DFT results

the reaction Rh(cod)(Cp)* → Rh(cod)* + (Cp)* on Rh(111) precovered with 3.8 NH per nm² (1.57 nm² cell, cod: 1,5-cyclooctadiene) was studied in rev-vdW-DF2 (remark: this method missed its lab check on clean surfaces' barriers; the clean surface's value is doubtful; only an estimate, as no saddle converged; it binds differently on the clean surface), where its energy of the transition state less that on the clean surface, both relative to the gas equals 0.90 eV.

the reaction Ru(PhEt)(chd)* → Ru(cyclo[CH2CHCHCHCHCH])(PhEt)* + H* on Ru(0001) precovered with 7.5 NH per nm² (1.59 nm² cell, PhEt: ethylbenzene, chd: 1,3-cyclohexadiene) was studied in r2SCAN+rVV10//rev-vdW-DF2 (remark: the same calculation in rev-vdW-DF2 missed its lab check on clean surfaces' barriers; it binds differently on the clean surface), where its energy of the transition state less that on the clean surface, both relative to the gas equals 0.56 eV.

the reaction cyclo[CCCHCHCH]* → CHCHCCCH* on Co/Si-terminated CoSi(100) precovered with 16.2 Si per nm² (periodic surface cell of 1.17 square nanometres) was studied in r2SCAN+rVV10//rev-vdW-DF2 (remark: the same calculation in rev-vdW-DF2 missed its lab check on clean surfaces' barriers; the barrier may be far too high, as the path may not begin at the reactant's lowest pose; the surface itself rearranges; the layer rearranges into a lower form than its reference; the layer is metastable; the slab's lower magnetic state isn't used), where its energy of the transition state less that on the clean surface, both relative to the gas equals 0.43 eV.

the reaction AlH3(N(CH3)3)* → AlH3* + N(CH3)3* on Al/Ni-terminated NiAl(110) precovered with 1.8 (Cp) per nm² (periodic surface cell of 1.64 square nanometres) was studied in r2SCAN+rVV10//rev-vdW-DF2 (remark: the same calculation in rev-vdW-DF2 missed its lab check on clean surfaces' barriers; only an estimate, as no saddle converged; the clean surface's cell may differ in width; the clean surface's value is doubtful), where its energy of the transition state less that on the clean surface, both relative to the gas equals 0.34 eV.

the reaction Ir(MeCp)(chd)* + O* → Ir(cyclo[CH2CHCHCHCHCH])(MeCp)* + OH* on Ir(111) precovered with 5.0 O per nm² (1.61 nm² cell, chd: 1,3-cyclohexadiene) was studied in RPBE//rev-vdW-DF2 (remark: the clean surface's cell may differ in width), where its energy of the transition state less that on the clean surface, both relative to the gas equals 0.13 eV.

Within optB88-vdW//rev-vdW-DF2, the reaction MoH2Cp2* → MoHCp2* + H* on Mo(110) precovered with 11.4 NH per nm² (1.75 nm² cell) (remark: the same calculation in rev-vdW-DF2 missed its lab check on clean surfaces' barriers; it binds differently on the clean surface) is found to have an energy of the transition state less that on the clean surface, both relative to the gas of 4.91 eV.

the reaction Cu(dmap)2* → Cu(CH3N(CH3)CH2C(CH3)O)(dmap)* + H* on Al-terminated θ-CuAl2(001) precovered with 21.9 Cu per nm² (1.83 nm² cell, dmap: 1-dimethylamino-2-propoxide) was studied in r2SCAN+rVV10//rev-vdW-DF2 (remark: the same calculation in rev-vdW-DF2 missed its lab check on clean surfaces' barriers; the layer has a lower arrangement that the search missed; the barrier may be far too high, as the path may not begin at the reactant's lowest pose; the surface itself rearranges; the layer rearranges into a lower form than its reference; the layer is metastable; it binds differently on the clean surface), where its energy of the transition state less that on the clean surface, both relative to the gas equals -0.17 eV.

the reaction ScCl* → Sc* + Cl* on Al/Sc-terminated Al3Sc(111) precovered with 12.1 N per nm² (periodic surface cell of 1.16 square nanometres) was studied in optB88-vdW//rev-vdW-DF2 (remark: the same calculation in rev-vdW-DF2 missed its lab check on clean surfaces' barriers; the layer has a lower arrangement that the search missed; the barrier may be too high, as the path starts above the reactants' lowest state; the surface itself rearranges; the layer rearranges into a higher form than its reference, and a lower one may exist; may include a further rebuilding of the surface), where its energy of the transition state less that on the clean surface, both relative to the gas equals -2.33 eV.

the reaction Ru(acac)2(CO)2* → Ru(CH3C(O)CC(CH3)O)(acac)(CO)2* + H* on Al-terminated RuAl(100) precovered with 1.9 acac per nm² (1.61 nm² cell, acac: acetylacetonate) was studied in r2SCAN+rVV10//rev-vdW-DF2 (remark: the same calculation in rev-vdW-DF2 missed its lab check on clean surfaces' barriers; the barrier may be too high, as the path starts above the reactants' lowest state; the clean surface was searched harder than the layer), where its energy of the transition state less that on the clean surface, both relative to the gas equals 0.70 eV.

the reaction NH2* → NH* + H* on Si-terminated tetragonal MoSi2(112) precovered with 9.7 N per nm² (1.24 nm² cell) was studied in r2SCAN+rVV10//rev-vdW-DF2 (remark: the same calculation in rev-vdW-DF2 missed its lab check on clean surfaces' barriers; the layer has a lower arrangement that the search missed; the barrier may be too high, as the path starts above the reactants' lowest state; the surface itself rearranges; may include a further rebuilding of the surface; the barrier may be too low, as DFT didn't follow the whole path), where its energy of the transition state less that on the clean surface, both relative to the gas equals -0.22 eV.